First-principles data

1. non-crystalline InGaZnO4 formed by cooling at 3 kelvin per picosecond, Zn atom (bonded to 4 O; 3.67 Å from the defect) at interstitial H (charge -1; as H on metal; nearest metals Ga at 1.7 Å, Zn at 1.9 Å, Ga at 2.4 Å, Ga at 2.6 Å and Ga at 3.2 Å): DFT-r2SCAN (remark: such values missed their lab check; a learned potential made the glass; usually not the lowest form at this charge) ⁶⁷Zn quadrupolar coupling constant C_Q 24.5 MHz, asymmetry parameter η of the electric field gradient tensor 0.72